We ran DFT (r2SCAN) on an O atom (bonded to 2 In and 2 Zn at 1.98 to 2.27 Å) in amorphous In-Ga-Zn oxide (In:Ga:Zn = 2:2:1) (defect-free, quenched sample 4) (remark: such values missed their lab check; a learned potential made the glass) and found that its ¹⁷O quadrupole coupling constant (C_Q) is 3.44 MHz and its quadrupolar asymmetry parameter η_Q is 0.62.